DFT results

## Hf2ZrIrN (space group Cmcm), (110) surface, 6.2 Å film
PET-OMat-S (machine-learned potential) results
surface energy: 1.8 J/m2

## Rb5Cl4I (space group C2/m, #12), (100)-oriented surface, film thickness 13.7 Å
DFT-r2SCAN results
surface energy: 0.2 J/m2

## FeNi6 (space group R-3), (11-20) surface, 9.8 Å film
DFT-HSE06 results
remark: doubtful: it includes the strain energy of another functional's geometry
surface energy: 2.0 J/m2

## V3Cr3Ge2 (space group R32), (10-10) surface, 5.6 Å film
DFT-r2SCAN results
remark: doubtful
surface energy: 2.2 J/m2

## Rb2AgAuH6 (space group I4/mmm, #139), (100)-oriented surface, film thickness 11.7 Å
DFT-PBEsol results
surface energy: 0.2 J/m2

## YB2C (space group Pbam), (100) surface, 6.7 Å film
DFT-PBEsol results
surface energy: 2.6 J/m2

## Ti2CrRh (space group P4/mmm, #123), (110)-oriented surface, film thickness 4.2 Å
DFT (LDA) results
surface energy: 2.6 J/m2

## Co4PdNi (space group P3m1), (11-20) surface, 3.8 Å film
DFT-HSE06 results
remark: doubtful: it includes the strain energy of another functional's geometry
surface energy: 1.7 J/m2

## RhNi4Al5 (space group P4/mmm), (110) surface, 8.2 Å film
vdW-DF3-opt2 results
remark: doubtful: it includes the strain energy of another functional's geometry
surface energy: 1.8 J/m2

## CuMnBiSe3 (space group P2_1/m, #11), (010)-oriented surface, film thickness 3.9 Å
MACE-MPA-0 (machine-learned potential) results
remark: not the ground state
surface energy: 0.2 J/m2

## BaV2CoO8 (space group P-3), (10-10) surface, 13.4 Å film
DFT-PBEsol results
surface energy: 0.6 J/m2

## HfRuSi (space group Pnma, #62), (010)-oriented surface, film thickness 6.1 Å
PET-OMAD-S (machine-learned potential) results
surface energy: 2.6 J/m2